formula & symmetry & theory & result \\
\hline
monoclinic yttrium bismuth telluride Y$_5$BiTe$_5$ & C2/m & r²SCAN+rVV10 & Y 4d electron count per atom (filled states) 2.1; Bi 6s electron count per atom (filled states) 1.6; centroid of the occupied Bi 6s PDOS (E$_F$ = 0) -11.61 eV; Bi 6p electron count per atom (filled states) 3.9; centroid of the occupied Bi 6p PDOS (E$_F$ = 0) -3.02 eV; Te 5s electron count per atom (filled states) 1.7 \\
orthorhombic VCo$_5$Ir$_6$ intermetallic & Immm & r2SCAN & V 3d electron count per atom (filled states) 3.9; centroid of the occupied V 3d PDOS (E$_F$ = 0) -2.69 eV; Co 3d electron count per atom (filled states) 7.6; centroid of the occupied Co 3d PDOS (E$_F$ = 0) -2.75 eV; Ir 5d electron count per atom (filled states) 8.0; centroid of the occupied Ir 5d PDOS (E$_F$ = 0) -3.55 eV \\
tetragonal Ni$_2$Rh$_3$Ir intermetallic & P4/mmm & r2SCAN & Ni 3d electron count per atom (filled states) 8.7; centroid of the occupied Ni 3d PDOS (E$_F$ = 0) -2.26 eV; Rh 4d electron count per atom (filled states) 8.2; centroid of the occupied Rh 4d PDOS (E$_F$ = 0) -3.09 eV; Ir 5d electron count per atom (filled states) 7.8; centroid of the occupied Ir 5d PDOS (E$_F$ = 0) -3.95 eV \\
monoclinic lanthanum sulfide La$_5$S$_7$ & C2/m & r²SCAN+rVV10 & La 5d electron count per atom (filled states) 1.8; La 4f electron count per atom (filled states) 0.2; centroid of the occupied La 4f PDOS (E$_F$ = 0) -3.32 eV; S 3p electron count per atom (filled states) 4.6; centroid of the occupied S 3p PDOS (E$_F$ = 0) -3.86 eV \\